Relaxed structures from a DFT study of these cases:
- N on Si's site with added H near the interface of pseudomorphic Si0.5Ge0.5 on Si(001)
- N on Si's site near the interface of pseudomorphic Si0.5Ge0.5 on Si(001)

They can include metastable forms and reference structures, such as a clean host or a free molecule. Learned potentials proposed many of the starting structures, and made any amorphous part.

A periodic cell (Ge60NSi179, charge +1), relaxed in r2SCAN:
240
Lattice="12.174 0 0 0 12.174 0 0 0 33.1968" pbc="T T T"
Ge 7.913 0.605 0.694
Si 11.594 1.827 0.677
Si 3.048 3.032 0.734
Si 6.68 4.273 0.673
Ge 10.351 5.48 0.67
Ge 1.839 6.68 0.719
Si 5.47 7.972 0.693
Ge 9.122 9.17 0.704
Ge 0.633 10.322 0.701
Si 4.272 11.582 0.73
Ge 0.024 0.029 2.114
Si 3.652 1.216 2.117
Ge 7.249 2.46 2.113
Ge 10.996 3.636 2.103
Si 2.414 4.825 2.116
Ge 6.076 6.115 2.057
Ge 9.786 7.324 2.133
Si 1.229 8.506 2.126
Si 4.892 9.77 2.101
Si 8.48 10.969 2.129
Si 1.86 0.62 3.52
Si 5.443 1.799 3.522
Ge 9.125 3.049 3.525
Si 0.625 4.264 3.524
Ge 4.23 5.482 3.505
Ge 7.899 6.735 3.53
Si 11.635 7.887 3.521
Ge 3.055 9.155 3.514
Si 6.68 10.369 3.515
Ge 10.317 11.563 3.51
Si 6.074 0.004 4.906
Ge 1.217 2.433 4.947
Ge 4.856 3.625 4.949
Si 0.017 6.07 4.893
Si 3.641 7.31 4.907
Si 7.279 8.567 4.901
Ge 10.986 9.707 4.91
Si 2.459 11.007 4.911
Ge 9.719 1.217 4.993
Ge 8.49 4.878 4.969
Si 7.843 0.622 6.331
Ge 1.837 6.662 6.318
Ge 5.466 7.907 6.296
Ge 9.114 9.093 6.326
Ge 0.636 10.419 6.34
Si 4.258 11.601 6.284
Si 11.569 1.819 6.378
Si 3.029 3.06 6.37
Si 6.678 4.226 6.361
Ge 10.387 5.48 6.352
Si 7.254 2.419 7.723
Si 10.981 3.628 7.732
Ge 1.188 8.521 7.744
Ge 4.838 9.779 7.706
Ge 8.537 10.991 7.724
Si 12.17 0.041 7.788
Ge 3.646 1.219 7.751
Si 2.452 4.852 7.756
Ge 6.068 6.055 7.763
Si 9.707 7.281 7.762
Si 5.474 1.868 9.15
Ge 9.12 3.017 9.086
Si 7.91 6.693 9.131
Si 10.367 11.549 9.142
Si 1.807 0.621 9.166
Ge 0.617 4.236 9.167
Si 4.23 5.447 9.165
Ge 11.511 7.896 9.192
Ge 3.019 9.154 9.185
Ge 6.687 10.369 9.152
Si 4.824 3.642 10.546
Ge 8.502 4.87 10.527
Si 2.384 10.998 10.544
Ge 6.094 0.063 10.576
Ge 9.723 1.179 10.557
Si 1.251 2.414 10.584
Si 0.011 6.066 10.578
Ge 3.634 7.268 10.594
Ge 7.296 8.497 10.566
Si 10.894 9.752 10.555
Ge 0.56 10.369 11.943
Si 7.919 0.616 12.012
Ge 11.587 1.799 11.981
Si 3.041 3.046 11.966
Ge 6.659 4.22 11.966
Ge 10.353 5.47 11.973
Si 1.79 6.641 11.986
Si 5.474 7.882 11.971
Si 9.108 9.179 11.964
Ge 4.2 11.607 11.951
Ge 4.868 9.729 13.333
Si 3.636 1.256 13.363
Si 7.321 2.417 13.387
Ge 10.928 3.623 13.443
Si 2.411 4.845 13.367
Ge 6.045 6.081 13.416
Ge 9.674 7.337 13.37
Ge 1.156 8.49 13.357
Si 8.538 10.977 13.361
Si 12.129 12.142 13.405
Ge 1.809 0.624 14.746
Ge 5.471 1.832 14.785
Si 9.069 3.02 14.829
Si 0.618 4.264 14.766
Si 4.201 5.44 14.789
Si 7.897 6.66 14.799
Ge 3.037 9.072 14.773
Ge 6.711 10.375 14.773
Si 10.321 11.553 14.782
Ge 11.484 7.967 14.857
Si 6.075 0 16.201
Ge 9.668 1.157 16.241
Ge 1.197 2.46 16.206
Si 4.851 3.671 16.184
Si 8.503 4.858 16.172
Ge 12.158 6.061 16.19
Si 3.601 7.245 16.171
Ge 7.306 8.499 16.196
Ge 2.382 10.918 16.183
Si 10.842 9.808 16.261
Si 6.68 4.277 17.54
Si 5.442 7.858 17.533
Si 11.527 1.828 17.59
Si 3.066 3.048 17.577
Si 10.307 5.456 17.564
Si 1.826 6.68 17.581
Si 0.537 10.356 17.582
Si 4.256 11.598 17.552
Si 7.816 0.524 17.692
Si 9.036 9.184 17.701
Si 4.627 9.657 18.746
Si 12.127 0.006 18.94
Si 3.646 1.214 18.94
Si 7.286 2.455 18.913
Si 10.932 3.658 18.939
Si 2.443 4.861 18.94
Si 6.084 6.087 18.93
Si 9.741 7.306 18.911
Si 1.178 8.514 18.894
Si 8.291 10.897 19.242
Si 1.807 0.6 20.284
Si 5.536 1.688 20.273
Si 9.096 3.103 20.292
Si 0.603 4.263 20.282
Si 4.286 5.422 20.291
Si 7.875 6.862 20.264
Si 11.554 7.922 20.297
Si 3.005 9.103 20.3
Si 10.296 11.59 20.315
N 7.04 10.472 20.545
Si 7.305 8.883 21.481
Si 6.301 11.902 21.484
Si 1.23 2.441 21.64
Si 4.917 3.564 21.636
Si 8.496 4.982 21.626
Si 0.013 6.098 21.643
Si 3.682 7.278 21.633
Si 2.456 10.958 21.639
Si 9.747 1.274 21.659
Si 10.978 9.772 21.652
Si 5.531 8.031 22.892
Si 4.376 11.508 22.894
Si 7.931 0.595 22.977
Si 11.585 1.849 23.006
Si 3.07 3.036 22.986
Si 6.711 4.282 22.984
Si 10.349 5.504 22.99
Si 1.846 6.702 22.997
Si 9.129 9.179 22.974
Si 0.636 10.359 23.007
Si 3.73 1.187 24.279
Si 7.317 2.44 24.328
Si 2.462 4.872 24.344
Si 6.12 6.16 24.277
Si 9.733 7.334 24.333
Si 0.024 0.016 24.357
Si 10.969 3.677 24.352
Si 1.234 8.528 24.358
Si 4.882 9.746 24.355
Si 8.558 10.982 24.371
Si 1.886 0.608 25.67
Si 5.501 1.837 25.692
Si 9.146 3.042 25.7
Si 0.629 4.28 25.705
Si 4.296 5.527 25.668
Si 7.922 6.711 25.697
Si 11.566 7.934 25.702
Si 3.057 9.142 25.715
Si 6.717 10.361 25.708
Si 10.38 11.581 25.73
Si 1.257 2.442 27.04
Si 4.895 3.682 27.034
Si 6.104 0.015 27.065
Si 9.761 1.232 27.08
Si 8.529 4.874 27.055
Si 0.008 6.105 27.065
Si 3.665 7.315 27.066
Si 7.316 8.532 27.069
Si 10.973 9.75 27.083
Si 2.455 10.972 27.066
Si 7.926 0.619 28.432
Si 11.603 1.837 28.418
Si 3.07 3.072 28.408
Si 6.708 4.266 28.423
Si 10.356 5.485 28.422
Si 1.836 6.714 28.427
Si 5.489 7.919 28.426
Si 9.139 9.14 28.435
Si 0.631 10.366 28.43
Si 4.278 11.581 28.426
Si 0.026 0.016 29.793
Si 3.666 1.24 29.779
Si 7.31 2.44 29.796
Si 10.979 3.659 29.783
Si 2.449 4.886 29.785
Si 6.091 6.089 29.787
Si 9.741 7.307 29.791
Si 1.233 8.543 29.792
Si 4.88 9.747 29.782
Si 8.529 10.969 29.797
Si 9.146 3.046 31.145
Si 0.631 4.266 31.148
Si 11.571 7.927 31.139
Si 6.695 10.358 31.15
Si 10.367 11.583 31.144
Si 1.853 0.623 31.16
Si 5.477 1.84 31.16
Si 4.269 5.489 31.162
Si 7.908 6.702 31.153
Si 3.061 9.144 31.154
Si 6.062 0 32.513
Si 9.772 1.23 32.515
Si 1.243 2.445 32.529
Si 4.852 3.657 32.535
Si 8.496 4.861 32.5
Si 0.014 6.1 32.484
Si 3.676 7.326 32.52
Si 7.285 8.529 32.511
Si 10.963 9.754 32.495
Si 2.481 10.971 32.524

A periodic cell (Ge60NSi179, charge +1), relaxed in r2SCAN:
240
Lattice="12.174 0 0 0 12.174 0 0 0 33.1968" pbc="T T T"
Ge 7.902 0.6 0.697
Si 11.583 1.82 0.68
Si 3.035 3.025 0.734
Si 6.663 4.271 0.675
Ge 10.338 5.474 0.675
Ge 1.826 6.673 0.72
Si 5.458 7.967 0.692
Ge 9.11 9.164 0.708
Ge 0.619 10.312 0.702
Si 4.26 11.576 0.728
Ge 0.022 0.022 2.116
Si 3.649 1.21 2.117
Ge 7.246 2.458 2.114
Ge 10.995 3.63 2.106
Si 2.411 4.819 2.117
Ge 6.072 6.113 2.06
Ge 9.784 7.32 2.138
Si 1.226 8.5 2.13
Si 4.89 9.767 2.101
Si 8.479 10.966 2.132
Si 1.861 0.614 3.522
Si 5.444 1.793 3.524
Ge 9.126 3.043 3.527
Si 0.625 4.259 3.529
Ge 4.228 5.476 3.508
Ge 7.899 6.729 3.535
Si 11.636 7.881 3.528
Ge 3.057 9.15 3.515
Si 6.683 10.363 3.517
Ge 10.319 11.557 3.516
Si 6.085 0 4.907
Si 0.028 6.066 4.899
Si 3.652 7.306 4.91
Si 7.292 8.564 4.905
Ge 10.999 9.704 4.918
Si 2.47 11.004 4.915
Ge 9.73 1.213 4.999
Ge 1.228 2.428 4.951
Ge 4.867 3.62 4.952
Ge 8.504 4.872 4.973
Si 7.857 0.615 6.337
Ge 1.852 6.659 6.323
Ge 5.482 7.901 6.298
Ge 9.13 9.087 6.334
Ge 0.653 10.418 6.349
Si 4.273 11.597 6.287
Si 11.582 1.814 6.386
Si 3.042 3.056 6.374
Si 6.695 4.216 6.361
Ge 10.402 5.474 6.36
Si 7.276 2.411 7.73
Si 11.004 3.623 7.742
Ge 4.866 9.777 7.707
Ge 8.565 10.986 7.732
Si 0.023 0.041 7.8
Ge 3.67 1.217 7.755
Si 2.475 4.85 7.761
Ge 6.097 6.048 7.76
Si 9.733 7.275 7.771
Ge 1.215 8.52 7.752
Ge 9.143 3.008 9.097
Si 7.935 6.685 9.135
Si 1.838 0.626 9.18
Si 5.498 1.862 9.159
Ge 0.644 4.236 9.175
Si 4.266 5.436 9.16
Ge 11.542 7.894 9.199
Ge 3.052 9.153 9.188
Ge 6.715 10.364 9.157
Si 10.396 11.544 9.155
Ge 8.527 4.861 10.535
Si 2.429 11 10.549
Ge 6.13 0.058 10.583
Ge 9.761 1.175 10.571
Si 1.295 2.424 10.601
Si 4.856 3.636 10.558
Si 0.049 6.066 10.589
Ge 3.691 7.261 10.582
Ge 7.336 8.493 10.571
Si 10.938 9.749 10.569
Ge 0.612 10.364 11.948
Si 7.953 0.611 12.023
Ge 11.635 1.799 11.991
Si 3.087 3.053 12
Ge 6.686 4.212 11.983
Ge 10.379 5.471 11.971
Si 1.859 6.629 11.968
Si 5.517 7.882 11.977
Si 9.145 9.174 11.97
Ge 4.241 11.603 11.968
Ge 1.272 8.478 13.33
Si 3.685 1.248 13.388
Si 7.351 2.405 13.405
Ge 10.966 3.627 13.442
Si 2.478 4.869 13.401
Ge 6.084 6.081 13.428
Ge 9.709 7.332 13.381
Ge 4.926 9.727 13.351
Si 8.582 10.972 13.37
Si 0.03 12.148 13.411
Ge 1.877 0.596 14.788
Ge 5.516 1.812 14.825
Si 9.111 3.013 14.827
Si 0.661 4.269 14.757
Si 4.258 5.497 14.85
Si 7.923 6.663 14.82
Ge 11.596 7.926 14.772
Ge 3.102 9.079 14.802
Ge 6.762 10.374 14.797
Si 10.385 11.556 14.758
Si 11.034 9.776 16.129
Ge 9.718 1.146 16.233
Ge 1.232 2.465 16.188
Si 4.885 3.675 16.19
Si 8.532 4.843 16.178
Ge 0.047 6.066 16.186
Ge 7.354 8.502 16.234
Si 3.723 7.323 16.274
Ge 2.523 10.924 16.252
Si 6.124 12.149 16.261
Si 10.356 5.43 17.547
Si 9.282 9.099 17.504
Si 11.573 1.827 17.576
Si 3.081 3.068 17.564
Si 6.713 4.242 17.555
Si 1.873 6.708 17.584
Si 0.622 10.353 17.564
Si 7.911 0.457 17.704
Si 5.516 8.011 17.709
Si 4.356 11.547 17.68
Si 0.07 0.023 18.904
Si 3.668 1.242 18.916
Si 7.308 2.392 18.928
Si 10.949 3.64 18.93
Si 2.449 4.87 18.931
Si 6.098 6.086 18.914
Si 9.781 7.276 18.878
Si 1.208 8.523 18.915
Si 8.697 10.745 19.034
Si 4.95 9.836 19.244
Si 7.839 6.95 20.223
Si 1.857 0.622 20.285
Si 5.497 1.725 20.281
Si 9.089 3.127 20.279
Si 0.607 4.268 20.274
Si 4.285 5.432 20.281
Si 11.556 7.927 20.282
Si 2.992 9.128 20.315
Si 10.453 11.616 20.276
N 6.033 10.301 20.623
Si 7.567 9.368 20.759
Si 5.957 11.883 21.51
Si 9.695 1.247 21.607
Si 1.194 2.436 21.634
Si 4.875 3.583 21.638
Si 8.466 5.035 21.595
Si 12.167 6.098 21.627
Si 3.65 7.277 21.617
Si 10.967 9.775 21.641
Si 2.382 10.953 21.664
Si 8.96 9.259 22.803
Si 7.822 0.512 22.858
Si 11.522 1.84 22.981
Si 3.023 3.039 22.991
Si 6.688 4.272 22.963
Si 10.314 5.517 22.97
Si 1.808 6.695 23.011
Si 0.576 10.361 23.032
Si 4.195 11.559 23.018
Si 5.353 7.88 23.074
Si 9.627 7.388 24.215
Si 7.266 2.384 24.254
Si 10.917 3.674 24.328
Si 2.417 4.866 24.349
Si 6.082 6.073 24.348
Si 8.489 10.982 24.323
Si 12.134 0.024 24.362
Si 3.621 1.227 24.362
Si 1.198 8.528 24.357
Si 4.852 9.75 24.362
Si 11.473 7.95 25.643
Si 1.793 0.624 25.715
Si 5.468 1.832 25.685
Si 9.086 3.013 25.656
Si 0.568 4.274 25.699
Si 4.224 5.484 25.717
Si 7.899 6.714 25.689
Si 3.007 9.124 25.733
Si 6.682 10.356 25.709
Si 10.308 11.577 25.705
Si 8.499 4.858 27.026
Si 12.118 6.119 27.024
Si 6.07 0.011 27.062
Si 9.711 1.227 27.064
Si 1.192 2.456 27.069
Si 4.867 3.651 27.06
Si 3.633 7.307 27.079
Si 7.285 8.526 27.065
Si 10.924 9.752 27.059
Si 2.414 10.974 27.071
Si 7.89 0.617 28.43
Si 11.544 1.834 28.426
Si 3.027 3.058 28.421
Si 6.686 4.268 28.422
Si 10.318 5.471 28.408
Si 1.777 6.712 28.413
Si 5.461 7.915 28.431
Si 9.106 9.136 28.432
Si 0.583 10.354 28.421
Si 4.245 11.578 28.425
Si 12.167 0.01 29.788
Si 3.637 1.229 29.788
Si 7.287 2.44 29.794
Si 10.944 3.658 29.788
Si 2.415 4.887 29.776
Si 6.069 6.087 29.789
Si 9.712 7.298 29.779
Si 1.198 8.538 29.787
Si 4.854 9.745 29.781
Si 8.503 10.967 29.795
Si 0.605 4.258 31.148
Si 11.542 7.915 31.137
Si 3.034 9.138 31.15
Si 6.672 10.355 31.15
Si 10.342 11.576 31.145
Si 1.823 0.61 31.16
Si 5.454 1.838 31.16
Si 9.119 3.043 31.152
Si 4.241 5.488 31.157
Si 7.887 6.698 31.155
Si 6.049 -0.001 32.513
Si 9.758 1.226 32.517
Si 1.227 2.438 32.527
Si 4.833 3.656 32.532
Si 8.479 4.859 32.505
Si 12.172 6.093 32.484
Si 3.659 7.324 32.518
Si 7.271 8.528 32.511
Si 10.945 9.746 32.494
Si 2.463 10.962 32.525

A periodic cell (Ge60NSi179, charge +1), relaxed in HSE06:
240
Lattice="12.174 0 0 0 12.174 0 0 0 33.1968" pbc="T T T"
Ge 7.907 0.599 0.685
Si 11.59 1.819 0.667
Si 3.042 3.022 0.725
Si 6.671 4.267 0.661
Ge 10.345 5.472 0.66
Ge 1.833 6.669 0.709
Si 5.464 7.967 0.681
Ge 9.116 9.163 0.696
Ge 0.628 10.311 0.69
Si 4.267 11.574 0.72
Ge 6.074 6.111 2.048
Ge 0.024 0.021 2.107
Si 3.65 1.208 2.109
Ge 7.245 2.455 2.106
Ge 10.996 3.628 2.096
Si 2.412 4.814 2.109
Ge 9.787 7.318 2.127
Si 1.229 8.497 2.12
Si 4.893 9.765 2.092
Si 8.477 10.963 2.124
Si 1.862 0.615 3.515
Si 5.44 1.791 3.518
Ge 9.123 3.045 3.523
Si 0.625 4.258 3.521
Ge 4.229 5.474 3.5
Ge 7.898 6.732 3.527
Si 11.639 7.88 3.519
Ge 3.057 9.151 3.509
Si 6.679 10.365 3.511
Ge 10.315 11.559 3.509
Si 6.077 -0.001 4.903
Ge 1.221 2.429 4.948
Ge 4.86 3.618 4.95
Si 0.024 6.065 4.891
Si 3.645 7.305 4.904
Si 7.283 8.567 4.899
Ge 10.994 9.702 4.91
Si 2.465 11.006 4.908
Ge 9.721 1.214 4.997
Ge 8.493 4.876 4.972
Si 7.844 0.619 6.335
Ge 1.842 6.66 6.32
Ge 5.471 7.904 6.296
Ge 9.121 9.091 6.329
Ge 0.644 10.424 6.345
Si 4.263 11.6 6.283
Si 11.574 1.817 6.385
Si 3.033 3.057 6.375
Si 6.683 4.219 6.366
Ge 10.394 5.479 6.356
Si 7.262 2.415 7.731
Si 10.992 3.627 7.739
Ge 1.197 8.522 7.749
Ge 4.848 9.78 7.708
Ge 8.551 10.991 7.731
Si 0.009 0.045 7.8
Ge 3.655 1.216 7.757
Si 2.461 4.85 7.762
Ge 6.075 6.052 7.767
Si 9.718 7.28 7.769
Ge 9.132 3.012 9.096
Si 7.919 6.694 9.135
Si 1.819 0.628 9.182
Si 5.482 1.869 9.159
Ge 0.628 4.239 9.178
Si 4.238 5.446 9.173
Ge 11.522 7.899 9.203
Ge 3.03 9.156 9.193
Ge 6.698 10.372 9.158
Si 10.383 11.549 9.154
Ge 8.514 4.871 10.532
Ge 6.111 0.067 10.589
Ge 9.748 1.179 10.576
Si 1.271 2.423 10.603
Si 4.831 3.641 10.556
Si 0.032 6.072 10.592
Ge 3.647 7.269 10.606
Ge 7.31 8.5 10.576
Si 10.913 9.756 10.572
Si 2.398 11.002 10.554
Si 7.939 0.618 12.027
Ge 11.617 1.795 12.009
Si 3.055 3.065 11.993
Ge 6.666 4.221 11.972
Ge 10.366 5.477 11.977
Si 1.809 6.646 12.007
Si 5.488 7.886 11.983
Si 9.121 9.185 11.973
Ge 0.583 10.368 11.963
Ge 4.214 11.612 11.965
Si 3.646 1.263 13.374
Si 7.336 2.421 13.396
Si 2.442 4.869 13.407
Ge 6.053 6.08 13.428
Ge 9.691 7.343 13.38
Ge 1.195 8.495 13.388
Ge 4.884 9.733 13.354
Si 8.561 10.98 13.376
Si 0.002 12.141 13.44
Ge 10.951 3.634 13.453
Ge 1.86 0.601 14.801
Ge 5.479 1.843 14.788
Si 9.085 3.031 14.83
Si 0.638 4.275 14.784
Si 4.226 5.489 14.847
Si 7.91 6.654 14.799
Ge 3.067 9.079 14.819
Ge 6.733 10.381 14.789
Si 10.351 11.55 14.79
Ge 11.504 7.965 14.861
Si 6.074 0.013 16.207
Ge 9.695 1.167 16.232
Ge 1.211 2.462 16.215
Si 4.859 3.678 16.192
Si 8.52 4.861 16.18
Ge 0.021 6.077 16.215
Ge 7.324 8.488 16.2
Si 3.685 7.304 16.269
Si 10.9 9.812 16.266
Ge 2.484 10.923 16.277
Si 6.691 4.272 17.537
Si 11.538 1.828 17.599
Si 3.072 3.058 17.583
Si 10.328 5.459 17.569
Si 1.864 6.705 17.605
Si 0.579 10.355 17.601
Si 7.824 0.548 17.654
Si 5.519 7.953 17.658
Si 9.079 9.159 17.664
Si 4.361 11.559 17.668
Si 3.627 1.215 18.934
Si 7.28 2.449 18.914
Si 10.935 3.656 18.943
Si 2.453 4.868 18.948
Si 6.105 6.078 18.928
Si 9.784 7.311 18.922
Si 1.288 8.551 18.934
Si 12.091 12.16 18.941
Si 5.136 9.823 19.131
Si 8.247 10.872 19.131
Si 7.905 6.809 20.25
Si 1.781 0.588 20.284
Si 5.496 1.723 20.261
Si 9.091 3.09 20.285
Si 0.606 4.261 20.283
Si 4.295 5.432 20.294
Si 11.614 7.931 20.289
Si 3.149 9.152 20.312
N 6.696 10.342 20.291
Si 10.229 11.558 20.315
Si 7.22 8.786 21.443
Si 6.174 11.908 21.443
Si 9.723 1.255 21.644
Si 1.213 2.43 21.636
Si 4.897 3.577 21.646
Si 8.496 4.95 21.635
Si 0.006 6.091 21.64
Si 3.662 7.274 21.639
Si 10.958 9.754 21.636
Si 2.428 10.946 21.642
Si 7.897 0.534 22.921
Si 5.492 7.987 22.916
Si 9.076 9.191 22.918
Si 4.315 11.506 22.916
Si 11.562 1.834 22.995
Si 3.048 3.03 22.985
Si 6.699 4.264 22.984
Si 10.341 5.492 22.984
Si 1.828 6.691 22.997
Si 0.604 10.35 23.001
Si 0.002 0.006 24.35
Si 3.704 1.192 24.292
Si 7.285 2.395 24.293
Si 10.951 3.661 24.344
Si 2.441 4.863 24.343
Si 6.108 6.129 24.294
Si 9.687 7.331 24.294
Si 1.21 8.52 24.348
Si 4.864 9.734 24.35
Si 8.528 10.962 24.355
Si 1.86 0.598 25.669
Si 5.485 1.823 25.689
Si 9.12 3.01 25.671
Si 0.608 4.265 25.699
Si 4.274 5.508 25.669
Si 7.908 6.698 25.693
Si 11.529 7.929 25.674
Si 3.034 9.13 25.706
Si 6.694 10.345 25.702
Si 10.354 11.568 25.713
Si 1.239 2.432 27.037
Si 4.882 3.668 27.032
Si 8.512 4.848 27.034
Si 12.153 6.098 27.042
Si 6.089 0.001 27.059
Si 9.742 1.216 27.067
Si 3.647 7.305 27.057
Si 7.3 8.518 27.062
Si 10.951 9.739 27.067
Si 2.439 10.961 27.057
Si 7.911 0.607 28.423
Si 11.585 1.823 28.408
Si 3.055 3.058 28.401
Si 6.697 4.255 28.415
Si 10.338 5.465 28.404
Si 1.812 6.705 28.409
Si 5.472 7.907 28.417
Si 9.123 9.129 28.426
Si 0.612 10.353 28.416
Si 4.262 11.569 28.418
Si 0.014 0.004 29.78
Si 3.655 1.228 29.771
Si 7.299 2.429 29.786
Si 10.967 3.647 29.772
Si 2.435 4.878 29.769
Si 6.08 6.079 29.777
Si 9.726 7.292 29.774
Si 1.219 8.532 29.778
Si 4.868 9.736 29.771
Si 8.518 10.959 29.788
Si 1.842 0.611 31.149
Si 9.136 3.035 31.134
Si 0.622 4.254 31.135
Si 4.256 5.48 31.148
Si 7.897 6.692 31.142
Si 11.558 7.914 31.123
Si 3.05 9.134 31.141
Si 6.683 10.348 31.14
Si 10.358 11.573 31.133
Si 5.466 1.83 31.151
Si 9.768 1.221 32.504
Si 1.237 2.435 32.517
Si 4.842 3.649 32.523
Si 8.487 4.851 32.488
Si 0.008 6.09 32.469
Si 3.67 7.319 32.507
Si 7.278 8.521 32.499
Si 10.955 9.743 32.48
Si 2.476 10.961 32.513
Si 6.054 12.165 32.502
